{"formula": "Si dangling bond (backed by two Si and one Ge) with added H near the interface of HfO2/SiO2 on Si0.5Ge0.5(001) strained to Si", "case": "0.6 Å into the Si0.5Ge0.5 from interface 1, its upper (001) face against SiO2", "xc": "HISS", "remark": "one site in one model; a lower structure may be missing; the same calculation in HSE06 missed its lab check", "final-minus-initial energy of the passivation reaction, exchanging atoms with molecular H2, at EF = Ev + Eg/2 of Si0.5Ge0.5 [eV]": -1.25}
{"formula": "an N vacancy with added H near the interface of Si3N4 on Si(001)", "case": "0.1 Å into the Si from interface 1", "xc": "DFT-HSE06", "remark": "one site in one model; includes a wider rearrangement of the stack; not checked against measurements", "passivation energy E_pass vs. molecular H2 (EF = Ev + Eg/2 of Si, exothermic if negative) [eV]": -1.17}
{"formula": "dangling bond on a Ge atom back-bonded to three Ge atoms, with H added, near the interface between HfO2 and Ge(001)", "case": "0.4 Å into the germanium from its upper (001) interface with HfO2 (interface 1)", "xc": "DFT-HSE06", "remark": "one site in one model; a lower structure may be missing; not checked against measurements", "passivation energy E_pass vs. molecular H2 (EF = Ev + Eg/2 of Ge, exothermic if negative) [eV]": -0.26}
{"formula": "substitutional Ti on an Ga site with added H near the amorphous HfO2/amorphous InGa3Zn2O8 interface", "case": "3.0 Å into the a-InGa3Zn2O8 from interface 1", "xc": "DFT-HSE06", "remark": "one site in one model; includes a wider rearrangement of the stack; not checked against measurements", "passivation reaction energy referenced to H2 molecules, with the Fermi level at mid-gap of amorphous InGa3Zn2O8 (negative = exothermic) [eV]": -2.14}
{"formula": "an O vacancy with added H near the interface of HfO2 on Si(001)", "case": "0.3 Å into the amorphous HfO2 from interface 1, the upper (001) face of Si against HfO2", "xc": "DFT-HSE06", "remark": "one site in one model; the defect moves or rebonds away from this site; a nearby site is lower; the passivant doesn't stay bonded at the defect; includes a wider rearrangement of the stack; not checked against measurements", "passivation energy E_pass vs. molecular H2 (EF = Ev + Eg/2 of Si, exothermic if negative) [eV]": -0.84}
{"formula": "V_O with 2 added H near the a-SiO2/a-InGaZnO4 interface", "case": "2.2 Å into the a-InGaZnO4 from interface 1", "xc": "HISS", "remark": "one site in one model; a lower structure may be missing; the passivant doesn't stay bonded at the defect; includes a wider rearrangement of the stack; an unsure charge correction; not checked against measurements", "passivation reaction energy referenced to H2 molecules, with the Fermi level at mid-gap of amorphous InGaZnO4 (negative = exothermic) [eV]": -4.37}
{"formula": "Si dangling bond (backed by two Si and one O) with added H near the interface of HfO2/SiO2 on Si(001) (model 2)", "case": "0.6 Å into the silicon from its upper (001) interface with SiO2 (interface 1)", "xc": "DFT-r2SCAN", "remark": "one site in one model; a lower structure may be missing; the same calculation in HSE06 missed its lab check", "passivation energy E_pass vs. molecular H2 (EF = Ev + Eg/2 of Si, exothermic if negative) [eV]": -1.33}
{"formula": "O dangling bond (back-bonded to two Hf atoms) with added H near the amorphous HfO2/monolayer WSe2 interface", "case": "1.4 Å into the a-HfO2 from interface 2", "xc": "HSE06+D3(BJ)", "remark": "one site in one model; a lower structure may be missing; not checked against measurements", "passivation reaction energy (negative if exothermic) exchanging atoms with H2 molecules (Fermi level at mid-gap of monolayer WSe2) [eV]": -1.10}
{"formula": "B on Si's site with added H near the interface of SiO2 on Si(001)", "case": "3.7 Å into the Si from interface 1", "xc": "DFT-r2SCAN", "remark": "one site in one model; not checked against measurements", "passivation energy E_pass vs. molecular H2 (EF = Ev + Eg/2 of Si, exothermic if negative) [eV]": 0.45}
{"formula": "Al-for-In substitution with H introduced near the bixbyite In2O3(001)/amorphous Al2O3 heterointerface", "case": "site in bixbyite In2O3, depth 1.1 Å, origin at interface 1", "xc": "HISS", "remark": "one site in one model; not checked against measurements", "ΔE_rxn of passivation at EF = (Ec + Ev)/2 of bixbyite In2O3 (reference: H2 molecules, negative = exothermic) [eV]": -2.85}
{"formula": "V_O with 2 added H near the a-HfO2/a-InGaZn4O7 interface", "case": "0.2 Å into the a-HfO2 from interface 1", "xc": "DFT-HSE06", "remark": "one site in one model; the defect moves or rebonds away from this site; a lower structure may be missing; the passivant doesn't stay bonded at the defect; not checked against measurements", "passivation reaction energy referenced to H2 molecules, with the Fermi level at mid-gap of amorphous InGaZn4O7 (negative = exothermic) [eV]": -3.48}
{"formula": "a Ge dangling bond (backed by two Si and one Ge) with added H near the interface of SiO2 on relaxed Si0.5Ge0.5(001)", "case": "0.5 Å into the Si0.5Ge0.5 from interface 2", "xc": "DFT-HSE06", "remark": "one site in one model; a lower structure may be missing; this method missed its lab check", "final-minus-initial energy of the passivation reaction, exchanging atoms with molecular H2, at EF = Ev + Eg/2 of Si0.5Ge0.5 [eV]": -0.70}
{"formula": "N dangling bond (backed by three Ga) with added H near the interface of SiO2 on GaN(1-100)", "case": "GaN side of interface 1, d = 1.0 Å", "xc": "DFT-r2SCAN", "remark": "one site in one model; a lower structure may be missing; not checked against measurements", "final-minus-initial energy of the passivation reaction, exchanging atoms with molecular H2, at EF = Ev + Eg/2 of GaN [eV]": -2.29}
{"formula": "Si4O5N2 layer on Si(001)", "case": "Si dangling bond (backed by three Si, a centre of the Pb family) with added H near the interface, distance from interface 1 into the Si: 0.9 Å", "xc": "HISS", "remark": "one site in one model; a lower structure may be missing; the same calculation in HSE06 missed its lab check", "passivation energy E_pass vs. molecular H2 (EF = Ev + Eg/2 of Si, exothermic if negative) [eV]": -0.97}
{"formula": "O dangling bond (backed by one Ge) with added H near the interface of GeO2 on Ge(001) (model 2)", "case": "4.3 Å into the a-GeO2 from interface 2", "xc": "DFT-HSE06", "remark": "one site in one model; a lower structure may be missing; includes a wider rearrangement of the stack; not checked against measurements", "passivation energy E_pass vs. molecular H2 (EF = Ev + Eg/2 of Ge, exothermic if negative) [eV]": -1.78}
{"formula": "an O vacancy with added 2 H near the interface of amorphous Al2O3 on β-Ga2O3(-201)", "case": "1.1 Å into the β-Ga2O3 from interface 1", "xc": "HISS", "remark": "one site in one model; the passivant doesn't stay bonded at the defect; includes a wider rearrangement of the stack; not checked against measurements", "passivation reaction energy (negative if exothermic) exchanging atoms with H2 molecules (Fermi level at mid-gap of β-Ga2O3) [eV]": -2.56}
{"formula": "Al on In's site with added H near the interface of amorphous HfO2 on amorphous In2O3", "case": "0.3 Å into the amorphous In2O3 from interface 1", "xc": "DFT-HSE06", "remark": "one site in one model; not checked against measurements", "passivation reaction energy referenced to H2 molecules, with the Fermi level at mid-gap of amorphous In2O3 (negative = exothermic) [eV]": -2.16}
{"formula": "substitutional Sn on an In site with added H near the amorphous Al2O3/amorphous In3GaZn2O8 interface", "case": "2.4 Å into the a-In3GaZn2O8 from interface 1", "xc": "DFT-HSE06", "remark": "one site in one model; not checked against measurements", "passivation reaction energy referenced to H2 molecules, with the Fermi level at mid-gap of amorphous In3GaZn2O8 (negative = exothermic) [eV]": -1.87}
{"formula": "an As dangling bond (backed by one As, one Ga and one In) with added H near the interface of Al2O3 on As-terminated In0.5Ga0.5As(001)", "case": "0.9 Å into the In0.5Ga0.5As from interface 1, the upper As-terminated (001) face of In0.5Ga0.5As against Al2O3", "xc": "DFT-r2SCAN", "remark": "one site in one model; a lower structure may be missing; not checked against measurements", "final-minus-initial energy of the passivation reaction, exchanging atoms with molecular H2, at EF = Ev + Eg/2 of In0.5Ga0.5As [eV]": -0.36}
{"formula": "V_O with 2 added H near the a-HfO2/a-In3GaZn2O8 interface", "case": "0.1 Å into the a-HfO2 from interface 1", "xc": "DFT-HSE06", "remark": "one site in one model; a lower structure may be missing; the passivant doesn't stay bonded at the defect; a nearby site is lower; a lower state of another sort isn't counted; not checked against measurements", "passivation reaction energy referenced to H2 molecules, with the Fermi level at mid-gap of amorphous In3GaZn2O8 (negative = exothermic) [eV]": -2.78}
{"formula": "substitutional Al on an Ga site with added H near the amorphous Al2O3/amorphous InGa3Zn2O8 interface", "case": "0.3 Å into the a-InGa3Zn2O8 from interface 1", "xc": "DFT-HSE06", "remark": "one site in one model; not checked against measurements", "passivation reaction energy referenced to H2 molecules, with the Fermi level at mid-gap of amorphous InGa3Zn2O8 (negative = exothermic) [eV]": -1.90}
{"formula": "N dangling bond (backed by two Si) with added H near the interface of SiO2 on Si3N4", "case": "0.4 Å into the a-Si3N4 from interface 1", "xc": "DFT-HSE06", "remark": "one site in one model; a lower structure may be missing; not checked against measurements", "passivation reaction energy referenced to H2 molecules, with the Fermi level at mid-gap of amorphous Si3N4 (negative = exothermic) [eV]": -1.30}
{"formula": "an O vacancy with added H near the interface of amorphous Al2O3 on amorphous InGaZnO4", "case": "2.0 Å into the amorphous Al2O3 from interface 2", "xc": "DFT-HSE06", "remark": "one site in one model; a lower structure may be missing; the passivant doesn't stay bonded at the defect; a nearby site is lower; a lower state of another sort isn't counted; includes a wider rearrangement of the stack; not checked against measurements", "passivation reaction energy referenced to H2 molecules, with the Fermi level at mid-gap of amorphous InGaZnO4 (negative = exothermic) [eV]": -1.78}
{"formula": "an O vacancy with added H near the interface of amorphous Al2O3 on amorphous InGaZn4O7", "case": "6.4 Å into the amorphous InGaZn4O7 from interface 1", "xc": "DFT-HSE06", "remark": "one site in one model; a lower structure may be missing; the passivant doesn't stay bonded at the defect; includes a wider rearrangement of the stack; not checked against measurements", "passivation reaction energy referenced to H2 molecules, with the Fermi level at mid-gap of amorphous InGaZn4O7 (negative = exothermic) [eV]": -1.85}
{"formula": "substitutional Sn on an Ga site with added H near the amorphous HfO2/amorphous InGaZnO4 interface", "case": "2.9 Å into the a-InGaZnO4 from interface 1", "xc": "HISS", "remark": "one site in one model; not checked against measurements", "passivation reaction energy referenced to H2 molecules, with the Fermi level at mid-gap of amorphous InGaZnO4 (negative = exothermic) [eV]": -2.03}
{"formula": "dangling bond on a Ge atom back-bonded to three Ge atoms, with H added, near the interface between Al2O3 and Ge(001)", "case": "0.3 Å into the germanium from its upper (001) interface with Al2O3 (interface 1)", "xc": "HISS", "remark": "one site in one model; includes a wider rearrangement of the stack; a lower structure may be missing; not checked against measurements", "passivation energy E_pass vs. molecular H2 (EF = Ev + Eg/2 of Ge, exothermic if negative) [eV]": 0.72}
{"formula": "Si dangling bond (backed by three C) with added H near the interface of nitrided SiO2 on the polar faces of 4H-SiC", "case": "0.7 Å into the 4H-SiC from interface 1, the Si face, (0001), of 4H-SiC against nitrided SiO2", "xc": "DFT-HSE06", "remark": "one site in one model; a lower structure may be missing; this method missed its lab check", "passivation reaction energy referenced to H2 molecules, with the Fermi level at midgap of 4H-SiC (negative = exothermic) [eV]": -1.59}
{"formula": "an As dangling bond (backed by three Ga) with added H near the interface of HfO2 on GaAs(110)", "case": "0.9 Å into the GaAs from interface 1, the upper (110) face of GaAs against HfO2", "xc": "DFT-r2SCAN", "remark": "one site in one model; a lower structure may be missing; not checked against measurements", "final-minus-initial energy of the passivation reaction, exchanging atoms with molecular H2, at EF = Ev + Eg/2 of GaAs [eV]": 0.52}
{"formula": "Si dangling bond with two Si back bonds and one O back bond near the Si(001)/Al2O3 interface after H addition", "case": "distance from interface 2 0.6 Å, within Si, underside (001) face adjoining Al2O3", "xc": "HISS", "remark": "one site in one model; a lower structure may be missing; the same calculation in HSE06 missed its lab check", "passivation energy E_pass vs. molecular H2 (EF = Ev + Eg/2 of Si, exothermic if negative) [eV]": -1.31}
{"formula": "O dangling bond (back-bonded to two Al atoms) with added H near the amorphous Al2O3/monolayer MoS2 interface", "case": "1.8 Å into the a-Al2O3 from interface 1", "xc": "HSE06+D3(BJ)", "remark": "one site in one model; a lower structure may be missing; not checked against measurements", "passivation reaction energy (negative if exothermic) exchanging atoms with H2 molecules (Fermi level at mid-gap of monolayer MoS2) [eV]": -2.13}
{"formula": "an N dangling bond (backed by two Si) with added H near the interface of nitrided SiO2 on Si0.75Ge0.25(110) strained to Si", "case": "0.2 Å into the Si0.75Ge0.25 from interface 2", "xc": "HISS", "remark": "one site in one model; the defect moves or rebonds away from this site; a lower structure may be missing; the same calculation in HSE06 missed its lab check", "final-minus-initial energy of the passivation reaction, exchanging atoms with molecular H2, at EF = Ev + Eg/2 of Si0.75Ge0.25 [eV]": -1.25}